Compound	Space group	System	Method	Remark	Result
gaseous AsH(NEtMe)2	-	name: bis(ethylmethylamino)arsine	PBE0-D3(BJ)//ωB97X-D3(BJ)	not checked against measurements; the ion is at best metastable	EA_adiab -0.43 eV; anion vertical detachment energy 0.99 eV
solid Os(C9H12)(C6H10)(CO) (C9H12 has SMILES C1=CC2CC=CC(C1)C2, C6H10 has SMILES C=C(C)C(=C)C)	-	molecular crystal, space group P-1, 2 formula units per primitive cell, hypothetical packing copied from the Ru analogue	rev-vdW-DF2	-	mean r(Os–C) 2.193 angstrom; shortest C···H contact between neighbouring molecules 2.65 angstrom; shortest O···H contact between neighbouring molecules 2.54 angstrom; nearest H–H distance between neighbouring molecules 2.26 angstrom; shortest Os···O contact between neighbouring molecules 4.25 angstrom
B3-type AlN with cation-site occupancies of 12.5% Sr and 12.5% Sn	-	relaxed lattice parameters and positions (zero stress), one Al36Sr6Sn6N48 SQS, no configurational averaging	HSE06 on r²SCAN+rVV10 geometries	not checked against measurements	energy referenced to the wurtzite polymorph 44.3 meV per formula unit
gallium zinc oxide (amorphous, 5 Ga per 1 Zn)	-	Ga atom (with a share of the trapped electrons; neighbours O at 1.88, 1.92 and 1.95 Å; nearest metal Ga at 2.49 Å; 4.66 Å from the defect) at interstitial H (charge -1; as a hydroxyl; nearest metals Ga at 2.4 Å, Ga at 2.5 Å, Ga at 2.6 Å, Ga at 2.6 Å and Ga at 2.9 Å)	LAK ΔSCF on r²SCAN geometries	not checked against measurements; a learned potential made the glass; metals trap two of the electrons; includes a lasting rearrangement of the glass; without the cell's charged background, about 0.2 eV higher per unit of positive charge	EB(Ga 2p) − ⟨EB(Ga 2p, defect-free film)⟩ -0.17 eV
amorphous In-Ga-Zn oxide (In:Ga:Zn = 2:1:2)	-	Zn atom (bonded to 5 O; 3.43 Å from the defect) at an O vacancy holding one H (charge -1; as H on metal; the missing O was bonded to 1 Ga and 3 Zn; nearest metals Zn at 1.7 Å, Ga at 2.1 Å, Zn at 2.5 Å, Zn at 2.8 Å and In at 2.8 Å)	r2SCAN	not checked against measurements; a learned potential made the glass; it may ionize in a larger cell; metals trap two of the electrons, and in HSE06 such forms are almost never as stable as charge +1; without the cell's charged background, about 0.2 eV higher per unit of positive charge; with the core hole its sign may differ	Zn 1s binding energy shift in the initial-state approximation, relative to the Zn mean in the pristine film -0.37 eV; initial-state Zn 1s core-level shift (CLS) from the same atom's binding energy in the pristine structure 0.12 eV
indium gallium oxide (amorphous, 2 In per 1 Ga)	-	Ga atom (bonded to 4 O at 1.80 to 1.90 Å) (the higher in coupling of 2 such), melt-quench model no. 4, without defects	r²SCAN with semicore states	such values missed their lab check; a learned potential made the glass	NQCC C_Q for Ga-71 24.7 MHz
Ru	P63/mmc, No. 194	random distribution of Rh on the Ru sublattice, N_defects/N_sites = 25.0/100	r²SCAN on PBEsol geometries	-	N(EF) 0.79 states/(eV atom)
a-InGaZnO (In:Ga:Zn = 2:1:3)	-	O atom (of a hydroxyl; neighbours Zn at 2.02 Å (which has 5 O), In at 2.17 Å (6 O), Zn at 2.18 Å (5 O); H at 0.981 Å; 0.98 Å from the defect) at interstitial H (charge +1; as a hydroxyl; nearest metals Zn at 2.4 Å, Ga at 2.4 Å, In at 2.4 Å, Zn at 2.6 Å and In at 2.7 Å)	r²SCAN with a full core hole	such values missed their lab check; a learned potential made the glass; includes a lasting rearrangement of the glass	shift in the O K-edge absorption threshold with respect to the same atom without the defect 2.15 eV; change in oxygen K-edge X-ray absorption centroid energy from that of the same atom without the defect 0.98 eV
amorphous In-Ga oxide (In:Ga = 1:5)	-	O atom (bonded to 3 Ga; 3.88 Å from the defect) at interstitial H (charge +1; as a hydroxyl; nearest metals Ga at 2.2 Å, Ga at 2.5 Å, In at 2.6 Å, Ga at 2.8 Å and Ga at 3.0 Å)	r2SCAN	not checked against measurements; a learned potential made the glass; without the cell's charged background, about 0.2 eV higher per unit of positive charge; with the core hole its sign may differ	O 1s binding energy shift in the initial-state approximation, relative to the O mean in the pristine film 0.20 eV; initial-state O 1s core-level shift (CLS) from the same atom's binding energy in the pristine structure 0.04 eV
Ca in bcc Mo at the Σ = 3 symmetric tilt boundary, GB plane (112), rotation axis [1-10]	-	solute concentration at the boundary of 1 atom/0.73 nm²	RPBE	only its sign in r2SCAN was checked against measurements	change in Griffith work of interfacial separation per solute atom (Rice-Wang, negative if embrittling), solute kept at the site where cleavage finds it -3.37 eV
zinc-blende GaP	F-43m	Si on Ga's site next to interstitial H, charge 0, C3v symmetry, local vibrational mode: the highest of 4, mainly a stretch of Si-H	r2SCAN	the neighbours' giving way would lower it by roughly 2%	ν_anh(0→1) of the uncoupled mode 1744 cm⁻¹; first-overtone band position including anharmonicity 3407 cm⁻¹; anharmonic fundamental wavenumber with deuterium substituted for hydrogen 1266 cm⁻¹; ν(H)/ν(D) (anharmonic) 1.377; percentage change in wavenumber from harmonic to anharmonic -4.6 %
heavily tellurium-doped AlN (P63mc, 6.25% of the nitrogen replaced, 3.0×10²¹ dopant atoms/cm³)	-	periodic dopants in the neutral charge state, lattice vectors of the r2SCAN-relaxed undoped host, spin-orbit effects omitted	LAK on r²SCAN geometries	not checked against measurements; the structure may be peculiar to so small a cell	mean energy of the minority-spin Te p level in the valence band (above the valence band edge) -0.070 eV; bottom of the minority-spin Te p level in the valence band (above the valence band edge) -0.74 eV; top of the minority-spin Te p level in the valence band (above the valence band edge) 0.26 eV; filling of the minority-spin Te p level in the valence band 100 %; share on Te of the minority-spin Te p level in the valence band 41 %
C	Fd-3m	Y on C's site, net spin 1 μB at charge +2 and 0 μB at charge +1	r2SCAN	may be a broken-symmetry spin state; the spin is unsure; one charge would lose its carrier to a band	mass-weighted atomic displacement between the relaxed +2 and +1 charge states 2.59 amu^½ Å; maximum ionic displacement between the +2 and +1 charge states 0.25 angstrom
borosilicate glass with four B to 15 Si (modelled as Si30B8O72)	-	reaction Si-O + HCl → Si-Cl + H-O of one molecule with one Si-O bond, at one 1.61 Å bond picked as typical, with the attacked Si bonded to 4 O, and the leaving O to 2 Si at an angle of 144° to the bond	r²SCAN on r²SCAN+rVV10 geometries	the same calculation in r2SCAN+rVV10 missed its lab check on reaction energies; the glass is a bond-switching model	net reaction energy E_rxn (reference: molecule in vacuum and empty glass matrix, negative values favorable) 1.11 eV
wurtzite GaN	P63mc, No. 186	S at the N position complexed with Fe at the Ga position, charge 0, spin 2, about Cs symmetry, nucleus: Ga with 4 N at 1.92 to 1.97 Å, 2.88 Å from the atom with the most spin, mean of 2 alike	DD-PBE0 on HSE06 geometries	the isotropic part lacks core polarization	isotropic hf interaction constant a of ⁶⁹Ga 4.55 MHz; ⁶⁹Ga anisotropic hyperfine parameter b (A∥ = a + 2b) 0.69 MHz
amorphous In-Zn oxide (In:Zn = 1:2)	-	O atom (bonded to 2 In and 2 Zn; 2.52 Å from the defect) at an O vacancy with one H 2.4 Å away (charge -1; as H on metal; the missing O was bonded to 2 In and 2 Zn; the metals nearest to the vacant site are In at 1.8 Å, Zn at 2.2 Å, In at 2.4 Å, Zn at 2.4 Å and Zn at 3.5 Å)	HSE06 on r²SCAN geometries	such values missed their lab check; a learned potential made the glass; it may ionize in a larger cell; metals trap two of the electrons, and in HSE06 such forms are almost never as stable as charge +1; the sign means little, as η is near 1	¹⁷O quadrupole coupling C_Q (eQV_zz/h) 2.58 MHz
a-In2O3	-	In atom (bonded to 5 O; 3.61 Å from the defect) at an O vacancy (charge 0; the missing O was bonded to 4 In; nearest metals In at 1.9 Å, In at 2.0 Å, In at 2.4 Å, In at 2.5 Å and In at 3.6 Å)	LAK on r²SCAN geometries	such values missed their lab check, which had only other elements; a learned potential made the glass; it may ionize in a larger cell	¹¹⁵In C_Q 203 MHz
SiHF3 adsorbed on the Rh(100) surface	-	-	r²SCAN+rVV10//rev-vdW-DF2	the same calculation in rev-vdW-DF2 missed its lab check on binding energies; some starts fell apart, so it may be short-lived	harmonic Gibbs free energy of adsorption at 10 Pa and 200 °C 0.76 eV; harmonic Gibbs free energy of adsorption at 10 Pa and 300 °C 0.97 eV; harmonic Gibbs free energy of adsorption at 10 Pa and 400 °C 1.18 eV
4H-SiC	P63mc, No. 186	B at the C position complexed with As at the Si position, 4H polytype, charge +1, spin 1/2, on the quasi-cubic site of C and the quasi-cubic site of Si, about C1 symmetry, nucleus: Si with 3 C at 1.87 to 1.90 Å and 1 B at 2.00 Å, 2.0 Å from the atom with the most spin	HSE06	probably depends on the cell's size; the isotropic part lacks core polarization	²⁹Si A-tensor principal component of least magnitude 14.2 MHz; ²⁹Si principal hyperfine coupling constant (intermediate in magnitude) 15.8 MHz; ²⁹Si principal hyperfine coupling constant of largest magnitude -33.0 MHz
SiH(OH)2-SiH3 + HF + H3O⁺ (aqueous Si–Si cleavage, Si cluster model)	-	1 M pre-complexed etchant, +3 explicit H2O, associative route	ωB97M-V/C-PCM//B3LYP-D4	this method missed its lab check; in ωB97M-V/SMD it lies below a neighboring minimum, so is no barrier from that side	ΔG(separated reactants → TS3) at 25 °C with 3 H transfers in TS3 82.5 kJ mol⁻¹
the reaction AlH2(N(CH3)3)* → AlH2* + N(CH3)3* on Al/Cu-terminated η2-CuAl(001) (axes b < c < a)	-	-	optB88-vdW//rev-vdW-DF2	this method puts whole depositions too far uphill	surface reaction energy ΔE, each adsorbate in its own cell 0.00 eV
AlTi	P4/mmm, No. 123	L1_0 structure, uniaxial strain normal to (001), lateral lattice fixed	r2SCAN	run without spin, though a magnetic state lies lower at the highest stress	min. phonon freq. (3% tensile strain, small-supercell q-points, excl. Γ acoustic modes, imaginary if < 0) 2.42 THz
α-AlF3(01-12) at its fivefold site	-	ligand transfer F* + Ga(NMe2)3 → NMe2* + GaF(NMe2)2, which hands NMe2 to a top Al atom (originally bonded to 5 F), 1.92 nm² cell	r²SCAN+rVV10	the saddle may be that of another motion	interatomic N-Al distance in the activated complex (bond made by the reaction) 1.87 angstrom; interatomic Ga-F distance in the activated complex (bond made by the reaction) 1.87 angstrom; r(Ga-N) at the TS, bond broken 3.67 angstrom; minimum possible magnitude of the TS imaginary frequency 42 cm⁻¹
gaseous MnCp(C2H4)(CO)2	-	name: dicarbonyl(cyclopentadienyl)(ethylene)manganese	B2GP-PLYP-D3(BJ)//ωB97X-D3(BJ)	not checked against measurements	IP_vert 7.88 eV
HfZrO4	Pc	Al on Hf's site next to Al on Hf's site, polar orthorhombic phase, Hf and Zr in alternate (001) planes, charge -1, spin 1/2, about C1 symmetry, nucleus: Zr with 7 O at 2.03 to 2.33 Å, 2.22 Å from the atom with the most spin	DD-PBE0 on HSE06 geometries	this charge is never the stable one; the isotropic part lacks core polarization	⁹¹Zr dipolar hyperfine term T (A∥ = a_iso + 2T) -0.56 MHz
gaseous MoCl2(OH)	-	name: dichloro(hydroxo)molybdenum	binary-encounter-Bethe (BEB) theory on G0W0 levels//ωB97X-D3(BJ)	not checked against measurements	maximum total EI cross section 14.1 Å²; electron ionization (EI) cross-section peak energy 72 eV
otherwise H-covered Ge(001) with a (2×1) reconstruction	-	reaction Sb(CH3)3(g) → Sb(CH3)2* + CH3* (dissociative adsorption) at the two atoms of one dimer (bare Ge and bare Ge), in-plane supercell area 2.56 nm²	HSE06-D3(BJ)//r²SCAN+rVV10	not checked against measurements	adsorption energy before reaction (negative if bound) -1.70 eV; ΔE_rxn from the separated reactants to the product, at the most favourable site found -2.60 eV
Mg_6/1T-HfS2 (monolayer)	-	unreacted adsorbed state	PBEsol	the same calculation in r2SCAN+rVV10 missed its lab check; the flat form isn't level	energy change on going from the flat-lying to the heaped or upright form -0.61 eV
cubic BP	-	H at the P position, q = +2, H relaxed off-site, no electron–phonon scattering, defect density 1e20 cm⁻³	PBEsol (partly with r²SCAN force constants) + T-matrix and Boltzmann transport	the same calculation in r2SCAN missed its lab check on dopants that give free carriers; from a small supercell, whose images affect the defect strongly	average rate of phonon scattering by defects at 1.5 THz from bond-stiffness changes alone 0.52 ns⁻¹; average rate of phonon scattering by defects at 2 THz from bond-stiffness changes alone 1.8 ns⁻¹; average rate of phonon scattering by defects at 3 THz from bond-stiffness changes alone 80 ns⁻¹; average rate of phonon scattering by defects at 4 THz from bond-stiffness changes alone 43 ns⁻¹; average rate of phonon scattering by defects at 6 THz from bond-stiffness changes alone 240 ns⁻¹; average rate of phonon scattering by defects at 8 THz from bond-stiffness changes alone 200 ns⁻¹
AlGa3P4	P-43m, No. 215	Pt at the Ga position, alloy with ordered site occupancies	r²SCAN with HSE06 band edges	a charge may not be stable	maximum stable charge state, q_max 2 e; lowest thermodynamically stable charge state -3 e
amorphous CoSi	-	melt-quenched, begun with parallel moments	PBEsol	a learned potential made the glass	mean absolute magnetic moment per atom 0.01 Bohr magnetons; maximum on-site moment magnitude 0.15 Bohr magnetons
interstitial O in a non-crystalline In-Ga-Zn mixed oxide (In:Ga:Zn = 4:1:1 by moles of metal)	-	mean across sites	r²SCAN + transition-state theory	a learned potential made the glass; not checked against measurements; it may sooner change its charge at most sites; a lower hop is often missed	log10 of the lowest-barrier hop rate per second, charge -2, spare oxide ion moving on, at 100 °C 1.4; log10 of the lowest-barrier hop rate per second, charge -2, spare oxide ion moving on, at 250 °C 4.8; log10 of the lowest-barrier hop rate per second, charge -2, spare oxide ion moving on, at 400 °C 6.7